We ran DFT-LDA on a 2D form of ZrSn4S10 [C2/m, No. 12] (2-layer stack) and found that its computed band gap is 0.7 eV.
When a Se atom occupying a B lattice site (Se_B) in low-pressure Mg3BN3 (site fraction 1/8) is calculated with CAM-B3LYP, the computed occupied-unoccupied gap is 4.469 eV, the cell spin magnetic moment is 1 μ_B and the largest atomic spin magnetic moment is 0.183 μ_B.
When an Al atom occupying a Fe lattice site (Al_Fe) in ZrFe4Au [F-43m, No. 216] (site fraction 1/16) is calculated with r2SCAN meta-GGA, the ΔE_sub is -0.4 eV.
We ran r2SCAN meta-GGA on a neutral Cd vacancy (V_Cd) in ordered RbMg0.5Cd0.5F3 [P4/mmm, No. 123] (40-atom supercell, elemental reference states) and found that its energy of formation is 8.6 eV.
We ran HSE06 hybrid DFT on the (10-10) surface of In2Sn7 [P-31m] (19.7 Å film) (remark: doubtful: it includes the strain energy of another functional's geometry) and found that its surface energy σ is 0.4 J/m2.
We ran optB88-vdW on a Sr atom occupying a K lattice site (Sr_K) in ordered K0.5Na0.5NbO3 [Pm, No. 6] (site fraction 1/4) and found that its computed widest DOS gap near the Fermi level EF is 1.704 eV and its computed occupied-unoccupied gap is 0.000 eV.
When a neutral Zn-on-Sc antisite defect (Zn_Sc) in ScRhNiZn [F-43m, No. 216] (32-atom host supercell) is calculated with DFT (PBEsol), the N(E) within ~0.4 eV of EF is 0.397 states/eV per atom.
When a vanadium atom occupying a Sn lattice site in IrSn [P-3m1, No. 164] (site fraction 1/18) is calculated with optB86b-vdW, the N(E) within ~0.4 eV of EF is 0.423 states/eV per atom.